Simulation summary

- polar orthorhombic (Pca21) Hf0.5Zr0.5O2 with Ba on 6.25% of the cation sites and Nb on 12.5% of the cation sites, stress-free, one quasi-random Hf13Zr13Nb4Ba2O64 cell, uniform polarization reversal with the polar and spacer layers swapping roles: DFT (PBEsol) (remark: not checked against measurements) energy difference between the reversed and initial states at fixed dopant positions -5.6 meV per formula unit, Ps = ΔP/2 along the c axis 49.7 μC/cm²